Simulation summary

Sn3ZnPt4Sr2 [P-4m2] by r2SCAN => unscreened plasma energy of the conduction electrons 4.46 eV, minimum unscreened plasma energy over polarizations 3.45 eV, position of the lowest plasmon resonance 12.10 eV, LSPR quality factor −ε′/ε″ (λ = 633 nm) 0.41, total solar absorptance of an opaque surface 36 %, visible light transmittance of a 10 nm film 34 %
AlNiFe2 [P4/mmm] by r2SCAN => unscreened plasma energy of the conduction electrons 4.62 eV, minimum unscreened plasma energy over polarizations 4.21 eV, position of the lowest plasmon resonance 19.11 eV, LSPR quality factor −ε′/ε″ (λ = 633 nm) 0.36, total solar absorptance of an opaque surface 38 %, visible light transmittance of a 10 nm film 26 %
Al9Rh2La3 [Immm] by r2SCAN => unscreened plasma energy of the conduction electrons 2.57 eV, minimum unscreened plasma energy over polarizations 2.31 eV, position of the lowest plasmon resonance 14.07 eV, total solar absorptance of an opaque surface 43 %, visible light transmittance of a 10 nm film 20 %, width of the hyperbolic frequency range 0.00 eV
InMn2Hf3 [P4/mmm] by r2SCAN => unscreened plasma energy of the conduction electrons 2.85 eV, minimum unscreened plasma energy over polarizations 1.68 eV, position of the lowest plasmon resonance 15.32 eV, total solar absorptance of an opaque surface 47 %, visible light transmittance of a 10 nm film 16 %, width of the hyperbolic frequency range 0.06 eV
Rh8Fe [I4/mmm] by r2SCAN => unscreened plasma energy of the conduction electrons 5.05 eV, minimum unscreened plasma energy over polarizations 4.92 eV, position of the lowest plasmon resonance 8.93 eV, LSPR quality factor −ε′/ε″ (λ = 633 nm) 1.0, total solar absorptance of an opaque surface 18 %, visible light transmittance of a 10 nm film 10 %
LuNiSn4 [Cmmm] by r2SCAN => unscreened plasma energy of the conduction electrons 4.35 eV, minimum unscreened plasma energy over polarizations 2.53 eV, position of the lowest plasmon resonance 14.49 eV, LSPR quality factor −ε′/ε″ (λ = 633 nm) 0.33, total solar absorptance of an opaque surface 34 %, visible light transmittance of a 10 nm film 19 %
Cu2Fe [I4/mmm] by r2SCAN => unscreened plasma energy of the conduction electrons 7.31 eV, position of the lowest plasmon resonance 11.32 eV, LSPR quality factor −ε′/ε″ (λ = 633 nm) 0.45, total solar absorptance of an opaque surface 30 %, visible light transmittance of a 10 nm film 34 %, width of the hyperbolic frequency range 0.00 eV
NbHf3B4 [Amm2] by r2SCAN => unscreened plasma energy of the conduction electrons 4.70 eV, minimum unscreened plasma energy over polarizations 3.61 eV, position of the lowest plasmon resonance 21.12 eV, total solar absorptance of an opaque surface 49 %, visible light transmittance of a 10 nm film 28 %, width of the hyperbolic frequency range 0.00 eV